DFT results

Calculations on low-density amorphous InGaZnO4 (5.53 g/cm³) with one O atom replaced by F (fourfold O site in the pristine host with Zn at 1.98 Å and In at 2.15, 2.40 and 2.40 Å, EF = EC, ½F2 and ½O2 as references) with r2SCAN meta-GGA (remark: a learned potential made the glass; not checked against measurements; one site in one model) yield an energy of formation for charge state +1 of -1.69 eV.

With HSE06 on r2SCAN geometries, we obtain for an In atom (bonded to 5 O; 3.06 Å from the defect) at interstitial H (charge -1; as H on metal; nearest metals In at 1.8 Å, Ga at 1.8 Å, Zn at 2.8 Å, Ga at 3.0 Å and In at 3.1 Å) in amorphous In-Ga-Zn-O (In:Ga:Zn = 2:3:1) (remark: such values missed their lab check, which had only other elements; a learned potential made the glass; usually not the lowest form at this charge; the sign means little, as η is near 1) a C_Q(¹¹⁵In) of 143 MHz.

Calculations on an O atom (bonded to 2 Ga and 1 Zn; 2.73 Å from the defect) at an O vacancy holding one H (charge +1; as H on metal; the missing O was bonded to 3 Ga; nearest metals Ga at 1.9 Å, Ga at 2.4 Å, Ga at 2.6 Å, Ga at 3.0 Å and Zn at 3.3 Å) in Ga-Zn-O in the amorphous phase (Ga:Zn at. ratio 2:1) with r2SCAN meta-GGA (remark: not checked against measurements; a learned potential made the glass; includes a lasting rearrangement of the glass; without the cell's charged background, about 0.2 eV higher per unit of positive charge; with the core hole its sign may differ) yield an initial-state oxygen 1s core-electron binding energy minus its mean value in the film without defects of 0.37 eV and an initial-state ΔBE(O 1s) vs. the same atom without the defect of 0.13 eV.

Calculations on an In atom (neighbours O at 2.04, 2.13, 2.13, 2.16 and 2.20 Å; nearest metal Ga at 3.20 Å; 3.71 Å from the defect) at interstitial H (charge +1; as a hydroxyl; nearest metals In at 2.6 Å, In at 2.7 Å, In at 2.8 Å, Ga at 2.9 Å and In at 3.5 Å) in amorphous In-Ga oxide (In:Ga = 3:1) with HSE06 ΔSCF on r2SCAN geometries (remark: not checked against measurements; a learned potential made the glass; without the cell's charged background, about 0.2 eV higher per unit of positive charge) yield a ΔBE(In 3d) relative to the In mean in the defect-free film of -0.04 eV.

Calculations on randomly placed interstitial C atoms in RuAl in Pm-3m (2.8 per 100 lattice sites) with r2SCAN on PBEsol geometries yield an electronic density of states at the Fermi energy, N(EF) of 0.67 states/(eV atom).

With harmonic transition-state theory on optB88-vdW//rev-vdW-DF2, we obtain for the reaction IrO(cod)* → IrO* + cod* on Ir(111) (cod: 1,5-cyclooctadiene) (remark: the same calculation in rev-vdW-DF2 missed its lab check on barriers) a lg(k_fwd/s⁻¹) at 200 °C of -3.8, a lg(k_fwd/s⁻¹) at 300 °C of -0.6, a lg(k_fwd/s⁻¹) at 400 °C of 1.7 and a 300 °C reverse rate constant per site at unit coverages, log10(k/s⁻¹) of 0.7.

Calculations on Cu_3/(2×2)-O/Ru(0001) (θ_O = 0.25 ML, O at hcp sites) (non-reacted adsorption configuration) with DFT (PBEsol) (remark: the same calculation in r2SCAN+rVV10 missed its lab check) yield an energy of the heaped or upright form less the flat-lying form of 1.23 eV.

Calculations on the reaction Ru(dmbd)(CO)3 → Ru(dmbd)(CO)2* + CO* (Ru(dmbd)(CO)3 = tricarbonyl(2,3-dimethylbutadiene)ruthenium) at a full inhibitor layer of 3-hexyne (bound by hexyne → C6H9* + ½ H2; 2.8 per nm²) on pristine (100) surface of TiN (1.78 nm² supercell) with rev-vdW-DF2//r2SCAN+rVV10 (remark: not checked against measurements; an unconfirmed saddle; its electronic state is in doubt) yield an activation barrier from the adsorbed state of 2.32 eV.

Calculations on an S atom (bonded to H and C, and to Ge of the surface) of intact adsorbed EtSH on clean Ge(100)-p(2×2) with buckled dimers (at a coverage of 0.78/nm²) with PBEsol ΔSCF on r2SCAN+rVV10 geometries (remark: not checked against measurements; less sure, as electrons probably drifted into a level that the hole pulls down) yield a S 2p3/2 binding energy minus that of S attached to H and C in gaseous CH3CH2SH of -0.46 eV.

With r2SCAN+rVV10, we obtain for a 3-atom Pt cluster on CH3-terminated Si(111), with one CH3 per top-layer Si atom (lowest-energy structure found, unreacted with the surface) (remark: this method missed its lab check; may include a change of the surface itself; includes a reaction with the surface; rests on an intact structure that is metastable against reacting with the surface) an energy gain per atom on clustering of isolated adatoms (positive if clustering is favourable) of -0.80 eV and a ΔE for detaching one adatom to infinite separation on the surface of 1.07 eV.

Calculations on bis(ethylcyclopentadienyl)ruthenium adsorbed on a full inhibitor layer of tris(dimethylamino)(methyl)silane (bound by SiMe(NMe2)3 + H* → SiC5H15N2* + C2H7N; 0.7 per nm²) on methylated a-SiO2 (SiOCH model) with 2.8 Si-CH3 and 1.4 OH per nm² (1.45 nm² supercell) with ωB97M-V//r2SCAN+rVV10 (remark: not checked against measurements; one patch of a glass that a learned potential made; the slab may have a lower form) yield an E_ads of the molecule (negative = bound) of -0.81 eV.

With harmonic transition-state theory on RPBE//rev-vdW-DF2, we obtain for Ta(CH3)3Cl(a) → Ta(CH3)2Cl(a) + CH3(a) at the Al-terminated Al3Ta(110) surface a lg(k_fwd/s⁻¹) at 200 °C of 8.4, a lg(k_fwd/s⁻¹) at 300 °C of 9.4, a lg(k_fwd/s⁻¹) at 400 °C of 10.1 and a 300 °C reverse rate constant per site at unit coverages, log10(k/s⁻¹) of 7.7.

With optB88-vdW//rev-vdW-DF2, we obtain for an adlayer of NO on Mo(110) (1.12 nm² cell) a mean energy of adsorption per adsorbed species at 14.3 nm⁻² (more negative = stronger binding, zero = unbound) of -2.60 eV and a mean energy of adsorption per adsorbed species at 17.8 nm⁻² (more negative = stronger binding, zero = unbound) of -2.08 eV.

Calculations on the gas-phase ion-pair formation e⁻ + InMe2(OSiMe3) → InMe(OSiMe3)⁺ + CH3⁻ + e⁻ with r2SCAN-D4//ωB97X-D3(BJ) (remark: not checked against measurements) yield a thermochemical threshold at 0 K of 8.93 eV.

Calculations on antipolar orthorhombic (Pbca) HfO2 (clamped to the polar phase's (101) plane at -2% biaxial strain, in its own lowest orientation) with r2SCAN+rVV10 (remark: not checked against measurements) yield a min(apc, bpc, cpc) of 4.918 Å, an intermediate pseudocubic lattice parameter of 5.033 Å and a length of the longest pseudocubic cell edge of 5.212 Å.

With ωB97X-D3(BJ), we obtain for gaseous GaCl3(C2H4)⁻ (doublet, anion of: trichloro(ethylene)gallium) a Ga–Cl distance (center to ligand) of 2.221 Å, a shortest centre–ligand Ga–C bond distance of 2.010 Å, a maximum Ga–C distance (central atom to ligand) of 2.864 Å, a smallest C2H4-Ga-Cl angle of 102 degrees, a largest C2H4-Ga-Cl angle of 128 degrees and a Cl–Ga–Cl valence angle of 108 °.

With r2SCAN+rVV10//rev-vdW-DF2, we obtain for the sublimation Ga2(C8H14BO)2(Me)4(s) → Ga2(C8H14BO)2(Me)4(g) (C8H14BO has SMILES [O-]B1C2CCCC1CCC2) (molecular crystal, space group Ibam, 2 formula units per primitive cell) (remark: the same calculation in rev-vdW-DF2 missed its lab check on differences between like compounds) a ΔE_sub (static, no vibrations) of 146.1 kJ/mol and a heat of sublimation at 298 K (approximated as static energy − 2RT) of 141.1 kJ/mol.

With harmonic transition-state theory on RPBE//rev-vdW-DF2, we obtain for the elementary step Ti(C6H6)2(ad) → Ti(C6H6)(ad) + C6H6(ad) on TiSi(210) terminated by Si atoms (axis order b < c < a) (remark: DFT didn't follow the whole path) a lg(k_fwd/s⁻¹) at 200 °C of 1.1, a lg(k_fwd/s⁻¹) at 300 °C of 3.1, a lg(k_fwd/s⁻¹) at 400 °C of 4.4, a 300 °C reverse rate constant per site at unit coverages, log10(k/s⁻¹) of -1.6 and a log10 of the reaction probability per gas-surface collision at 300 °C of -14.9.

Calculations on the reaction Si-O + H2 → Si-H + H-O of one molecule with one Si-O bond in p-OSG (SiCOH) with 2 CH3 per 3 Si (cell composition Si27C18O45H54) (a single typical 1.62 Å bond between the attacked Si (bound to 3 O, 1 C) and the leaving O (bound to 2 Si, bond angle 139°)) with r2SCAN on r2SCAN+rVV10 geometries (remark: not checked against measurements; the glass is a bond-switching model) yield an initial-state energy (molecule next to the bond) referenced to the free gas and the bare glass of -0.03 eV.

Calculations on an O atom (bonded to 3 In and 1 Zn; 2.86 Å from the defect) at an O vacancy (charge 0; the missing O was bonded to 2 In and 2 Zn; nearest metals Zn at 1.7 Å, In at 2.0 Å, Zn at 2.3 Å, In at 2.5 Å and In at 3.2 Å) in amorphous In-Ga-Zn-O (In:Ga:Zn = 3:1:2) with r2SCAN meta-GGA (remark: not checked against measurements; a learned potential made the glass; it may ionize in a larger cell; with the core hole its sign may differ) yield an initial-state oxygen 1s core-electron binding energy minus its mean value in the film without defects of 0.08 eV and an initial-state ΔBE(O 1s) vs. the same atom without the defect of -0.03 eV.

With B2GP-PLYP-D3(BJ)//ωB97X-D3(BJ), we obtain for the gas-phase dissociative electron attachment e⁻ + CoCp(NH3) → CoCp⁻ + NH3 (remark: not checked against measurements; a structure keeps a stray imaginary mode) a thermochemical threshold at 0 K of 0.61 eV.

Calculations on HN(CH3)2* dissociation to N(CH3)2* + H* on the NiAl(110) surface exposing both Al and Ni with harmonic transition-state theory on rev-vdW-DF2 (remark: this method missed its lab check on barriers) yield a lg(k_fwd/s⁻¹) at 200 °C of 4.2, a lg(k_fwd/s⁻¹) at 300 °C of 5.8, a lg(k_fwd/s⁻¹) at 400 °C of 6.9, a 300 °C reverse rate constant per site at unit coverages, log10(k/s⁻¹) of 7.8 and a log10 of the reaction probability per gas-surface collision at 300 °C of -2.1.

Calculations on the (110) surface plane of AlCu in C2/m, no. 12 (outer planes as cut: Al/Al/Al/Cu at depths of 0.0/0.5/0.9/1.4 Å, axes: 12.1 × 4.1 × 6.9 Å) with RPBE//rev-vdW-DF2 (remark: not checked against measurements; the surface reconstructs far from this termination) yield a surface energy γ (at mid-range chemical potentials) of 1.2 J/m^2.

Calculations on a freestanding (110) thin film (t = 0.63 nm) of rhodium aluminide in Pm-3m, no. 221 (3 atomic layers thick, top surface covered by an ordered nitrogen overlayer at 8 atoms nm⁻², T = 300 K, current ∥ [1-10]) with r2SCAN meta-GGA (remark: not checked against measurements; magnetic here, unlike the bulk, perhaps spuriously; functionals differ widely on its moments; the adsorbed layer is unstable against desorbing as molecules) yield a G_ball/W of 4.20 G₀/nm, a Sharvin conductance per unit area of 0.516 ×10¹⁵ S/m², an area-normalized ballistic conductance relative to bulk of 1.25, a σ/σ_bulk in the constant relaxation time approximation with τ = τ_bulk of 0.719, a majority-spin fraction of the ballistic conductance of 38 % and a G_bal/G_bal,clean along the same crystal direction of 0.794.